When a 6-atom Pt cluster on a single sheet of h-BN (lowest-lying isomer found, unreacted with the support) is calculated with GGA-PBEsol (remark: the same calculation in r2SCAN+rVV10 missed its lab check; a cluster changed between flat and heaped in this method; the flat form isn't level), the binding energy per atom against isolated adatoms (positive if bound) is 2.03 eV, the energy to detach one atom as an isolated adatom is 3.22 eV, the energy per atom relative to the bulk metal is 2.28 eV, the energy to split into adsorbed clusters of 4 and 2 atoms is 4.15 eV and the energy to split into adsorbed clusters of 3 and 3 atoms is 3.84 eV.

When TaCl<sub>3</sub> on N-terminated ε-TaN(10-11) is calculated with rev-vdW-DF2 (remark: this method missed its lab check), the adsorption energy (negative if bound) is -5.68 eV and the formation energy (against Ta(s), HCl(g) and H2(g)) is -5.59 eV.

When Ir(111) with adsorbed CH<sub>4</sub> and no other surface species or termination layer (adsorbed as the whole molecule, 0.98 per square nanometre) is calculated with rev-vdW-DF2 (remark: the same calculation in r2SCAN+rVV10 missed its lab check), the adsorption energy (negative if bound) is -0.13 eV.

We ran r²SCAN on an O atom (bonded to 2 Ga and 1 Zn; 3.03 Å from the defect) at interstitial H (charge -1; as a hydroxyl; nearest metals Zn at 2.6 Å, Zn at 2.6 Å, Zn at 2.6 Å, Zn at 2.7 Å and Zn at 2.7 Å) in amorphous gallium-zinc oxide (2:1 Ga:Zn) (remark: such values missed their lab check; a learned potential made the glass; metals trap two of the electrons, and in HSE06 such forms are almost never as stable as charge +1; includes a lasting rearrangement of the glass; the sign means little, as η is near 1) and found that its quadrupole coupling C_Q of ¹⁷O is 3.71 MHz and its field-gradient asymmetry η is 0.93.

We ran HSE06-D3(BJ)//r²SCAN+rVV10 with a ωB97M-V cluster correction on the etch step (*O)3SiF + CF2(g) → (*O)2SiF-CF2-*O (CF2 inserting into the Si-O back bond) on amorphous SiO2 with 4.1 OH per nm² (at a site with one Si that starts bonded to F at 1.56, O at 1.61, O at 1.62 and O at 1.63 Å, whose 1.61 Å bond breaks, 1.45 nm² cell) (remark: not checked against measurements; one patch of a glass that a learned potential made; one site of one small amorphous model; the surface is metastable, as it has a lower form) and found that its adsorption energy before reaction (negative if bound) is -0.38 eV and its reaction energy (from the separated reactants to the product) is -0.44 eV.

When an N atom (in C6H6N; bonded to H and C, and to Y of the surface) of the adsorbed product of the step OH* + aniline → NHPh* + H2O on hydroxylated bixbyite Y2O3(111), with 3.1 bridging OH per nm² (coverage 0.52 per nm²) is calculated with HSE06 ΔSCF on r²SCAN+rVV10 geometries (remark: not checked against measurements; the product may have lower forms), the core-level N 1s binding-energy shift (relative to N bonded to 2 H and C in gaseous aniline) is -3.82 eV.

When a Si dangling bond (backed by two Ge and one O) with added O near the interface of HfO2/SiO2 on Si0.75Ge0.25(001) strained to Si (0.4 Å into the Si0.75Ge0.25 from interface 4, the lower (001) face of Si0.75Ge0.25 against SiO2) is calculated with HSE (remark: one site in one model; one charge is only metastable; a lower structure may be missing; this method missed its lab check), the transition level above valence band of Si0.75Ge0.25 (+1/0) is -0.03 eV.

We ran r²SCAN-D4//ωB97X-D3(BJ) on the gas-phase reaction HF + SiCl(OSiH3)3 → HCl + SiF(OSiH3)3 (second reactant: a molecular model of a chloride; surface modeled: silica) (remark: not checked against measurements) and found that its reaction enthalpy at 298 K is -54.3 kJ/mol.

We ran LAK on hexagonal CaZn<sub>5</sub> (P6/mmm, no. 191) (crystal structure from r2SCAN) and found that its product ρλ of resistivity and mean free path (constant mean free path, along a) is 12.6 ×10⁻¹⁶ Ω m², its product ρλ of resistivity and mean free path (constant mean free path, along c) is 11.4 ×10⁻¹⁶ Ω m² and its product ρλ of resistivity and mean free path (constant mean free path, from the conductivity's mean over directions) is 12.1 ×10⁻¹⁶ Ω m².

When a lone Pd ad-atom directly on TiN(100), with no layer in between is calculated with rev-vdW-DF2 (remark: the same calculation in r2SCAN+rVV10 missed its lab check on barriers; the program warned about an electronic state), the hopping diffusion barrier in the easiest direction is 0.228 eV.

When the 13 O atoms (those within 4 Å of the defect) at interstitial H (charge -1; as H on metal; nearest metals Zn at 1.6 Å, Zn at 1.9 Å, In at 2.9 Å, Zn at 3.0 Å and Zn at 3.0 Å) in amorphous indium-zinc oxide (1:3 In:Zn) is calculated with r²SCAN (remark: not checked against measurements; a learned potential made the glass; usually not the lowest form at this charge; without the cell's charged background, about 0.2 eV higher per unit of positive charge), the mean initial-state O 1s binding-energy shift (relative to the same atoms without the defect) is -0.04 eV.

When the point defect Y<sub>Zn</sub> in rhombohedral IGZO (ZnInGaO<sub>4</sub>) (R3m, no. 160) (chemical potentials referenced to the elemental phases) is calculated with rev-vdW-DF2 with HSE06 band edges (remark: not checked against measurements), the formation energy with Fermi level in mid gap is -5.29 eV and the most stable charge with Fermi level in mid gap is 1 e.

We ran optB88-vdW//r²SCAN+rVV10 on the reaction Ru(tmm)(CO)3 → Ru(tmm)(CO)2* + CO* (Ru(tmm)(CO)3 = tricarbonyl(trimethylenemethane)ruthenium) on clean cobalt (0001) surface (supercell area of 0.84 nm²) (remark: not checked against measurements) and found that its reaction energy (from the separated reactants to the adsorbed products) is -2.80 eV.

When a Cl atom (bonded to Ta, and to Al of the surface; Cl-Ta 2.72 Å, Cl-surface Al 2.31 Å) of intact adsorbed TaCl5 on F/a-Al<sub>2</sub>O<sub>3</sub> at 7.2 F atoms nm⁻² (surface coverage 0.90 nm⁻²) is calculated with HSE06 ΔSCF on r²SCAN+rVV10 geometries (remark: its lab check passed, but had no case like this; one small patch, and a learned potential made the glass; the surface is metastable, as it has a lower form; a bond of the surface opens), the core-level Cl 2p3/2 binding energy (from the vacuum level of the adsorbate-free surface, calibrated to one measured line) is 205.35 eV.

When PF<sub>3</sub> adsorbed on a (111) rhodium surface already carrying 3.0 PF<sub>3</sub> per square nanometer (A = 1.01 nm²) is calculated with rev-vdW-DF2, the net Bader charge on the adsorbate is 0.09 e, the work function change on adsorption is 0.01 eV and the highest harmonic wavenumber of the adsorbate is 822 cm-1.

When gaseous SnF4(py) (name: tetrafluoro(pyridine)tin) is calculated with ωB97M-V//ωB97X-D3(BJ), the Sn 5s share of the extra electron's orbital in the relaxed anion is 42 %, the F 2p share of the extra electron's orbital in the relaxed anion is 27 %, the Sn 5p share of the extra electron's orbital in the relaxed anion is 18 %, the share of the extra electron's orbital in the relaxed anion that lies outside the free atoms' occupied shells is 5 % and the root-mean-square radius of the extra electron's orbital in the relaxed anion is 1.9 Å.

We ran ωB97M-V without VV10//ωB97X-D3(BJ) on gaseous MoO2(acac)2 (name: bis(acetylacetonato)dioxomolybdenum) and found that its dipole moment is 6.89 D.

When the reaction Si2H6(g) → Si2H5* + H* (dissociative adsorption) at the two atoms of one dimer (bare Si and bare Si) on clean Si(001)-(2×1) surface, ε<sub>xx</sub> = ε<sub>yy</sub> = +1.5% (surface supercell of 2.44 nm²) is calculated with rev-vdW-DF2//r²SCAN+rVV10 (remark: r2SCAN+rVV10 missed its lab check on barriers), the activation barrier (from the adsorbed state) is 0.26 eV, the transition-state energy (relative to the separated reactants) is -0.36 eV, the reverse barrier is 1.97 eV and the overall barrier (largest rise from any state to a later one) is 0.26 eV.

When an F atom (in F4W; bonded to W, and to Si of the surface) of reacted WF6 (split into F4W (on N and Si) and 2 × F (on Si)) on clean (0001) surface of β-Si<sub>3</sub>N<sub>4</sub> (surface coverage 0.67 nm⁻²) is calculated with r²SCAN ΔSCF on r²SCAN+rVV10 geometries (remark: its lab check passed, but had no case like this; the surface is metastable, as it has a lower form; other products may be lower), the core-level F 1s binding energy (from the vacuum level of the adsorbate-free surface, calibrated to one measured line) is 693.38 eV.

We ran r²SCAN+rVV10 on the band of the rock of NH2 bonded to Al (mixed with the rock of CH3 bonded to Si; one mode per cell) at the reacting site after the step N-H* + SiMe3(NMe2) → N-SiMe3* + HNMe2 on AlN(10-10) passivated with one NH<sub>2</sub> group on every outermost Al and one H atom on every outermost N (simulation cell of 0.9 nm²) (remark: not checked against measurements; the product may have lower forms) and found that its infrared intensity (per cell, field normal to the surface) is 0.1 km/mol.

We ran scalar-relativistic LDA on an isolated pair of neutral Cd and Sn atoms (lowest electronic state found, relative to the separate atoms) (remark: not checked against measurements) and found that its interaction energy (0.8 Å apart) is 664.7 eV, its interaction energy (0.9 Å apart) is 418.7 eV, its interaction energy (1 Å apart) is 271.4 eV, its interaction energy (1.1 Å apart) is 177.4 eV, its interaction energy (1.2 Å apart) is 114.2 eV and its interaction energy (1.3 Å apart) is 73.27 eV.

We ran CCSD(T)//ωB97X-D3(BJ) on the electron-capture-induced dissociation of vapor-phase Ru(O<sub>2</sub>CH) into O<sub>2</sub>CH and Ru⁻ (remark: not checked against measurements; an atom's spin-orbit lowering may be too small) and found that its thermochemical threshold energy at 0 K is 2.84 eV.

When the gas-phase reaction InMe2(nPr) → InMe2 + nPr is calculated with ωB97M(2)//PBE0-D3(BJ) (remark: not checked against measurements), the bond dissociation enthalpy at 298 K is 254.4 kJ/mol.

We ran rev-vdW-DF2 on CH<sub>2</sub>C(O)CHC* dissociation to CHC(O)CHC* + H* at the (110) surface of molybdenum and found that its C-H distance in the transition state (breaking bond) is 1.64 Å, its magnitude of the transition state's imaginary frequency (rigid slab) is 1057 cm-1, its net Bader charge on the adsorbate in the transition state is -2.20 e and its zero-point correction to the forward barrier is -0.16 eV.

When the gas-phase reaction SiH3(dmae) → SiH3 + dmae (dmae: 2-dimethylaminoethoxo) is calculated with a collision-limit estimate on ωB97M-V//PBE0-D3(BJ) (remark: not checked against measurements), the log10 of an upper bound on the high-pressure rate constant in s⁻¹ (200 °C) is -31.8, the log10 of an upper bound on the high-pressure rate constant in s⁻¹ (300 °C) is -22.8 and the log10 of an upper bound on the high-pressure rate constant in s⁻¹ (400 °C) is -16.5.

When the reaction SiH2Cl* + H* → SiH2* + HCl(g) (elimination from an adsorbed fragment; the group's Cl leaves with the other site's H, and its Si atom bonds to that site) at two neighbouring atoms of a step's edge (C-SiH2Cl and C-H) on 4H-SiC(0001) with bilayer-height steps and H termination away from the reaction site (surface supercell of 2.62 nm²) is calculated with RPBE//r²SCAN+rVV10 (remark: not checked against measurements; a higher saddle may lie on the way; the reference surface relaxed to a lower form; the saddle covers only part of the step), the activation barrier is 3.13 eV and the reverse barrier (from the adsorbed products) is 0.44 eV.

We ran r²SCAN on the point defect Si<sub>i</sub> in tetragonal pentatungsten trisilicide (W<sub>5</sub>Si<sub>3</sub>) (I4/mcm, no. 140) (remark: not checked against measurements) and found that its effective formation energy (stoichiometric crystal at 300 °C) is 5.44 eV.

When HfI4 adsorbed on a full inhibitor layer of (dimethylamino)trimethylsilane (bound by SiMe3(NMe2) → SiC5H14N* + ½ H2; 1.9 per nm²) on clean ruthenium (0001) surface (supercell area of 1.57 nm²) is calculated with r²SCAN+rVV10, the shortest distance from the molecule's I to an inhibitor's H is 3.20 Å, the height of the precursor's Hf above the undisturbed layer's top heavy atom is 3.3 Å and the net Bader charge of the adsorbed molecule is -0.07 e.

We ran rev-vdW-DF2 on freestanding 2H-WS<sub>2</sub> (monolayer, 2% biaxial tensile strain) with one adsorbed O atom (remark: not checked against measurements) and found that its binding energy of the free neutral atom to the sheet (positive if bound) is 3.55 eV.

When Al(CH<sub>3</sub>)Cl<sub>2</sub>* on Cu(111) is calculated with rev-vdW-DF2, the shortest bond from adsorbate Al to surface Cu is 2.50 Å, the shortest bond from adsorbate Cl to surface Cu is 2.50 Å, the Al-C bond length within the adsorbate is 1.96 Å, the C-H bond length within the adsorbate is 1.10 Å and the Al-Cl bond length within the adsorbate is 2.24 Å.

We ran RPBE on r²SCAN geometries on vacancy-mediated migration of Ni in cubic cobalt disilicide (CoSi<sub>2</sub>) (Fm-3m, no. 225) (occupying the Co lattice site, associated with a missing Co atom) (remark: not checked against measurements; an upper bound; activation energies built on it missed their lab check) and found that its migration barrier (in all three dimensions) is 2.40 eV and its top of the highest hop in which the guest moves (above the lowest guest-vacancy pair) is 2.17 eV.

We ran PBE0-D3(BJ)/SMD//B3LYP-D4 on the aqueous oxidation of the Si-H bond of Si(NH2)3-H (a cluster model of hydrogen-rich nitride or polysilazane) by peracetic acid (3 additional explicit water molecules, 1 M etchant, stepwise oxidation) (remark: this method missed its lab check; the vibrations don't confirm a saddle) and found that its Gibbs energy of the first transition state relative to the separated reactants (Si-O forms, 25 °C) is 22.8 kJ/mol.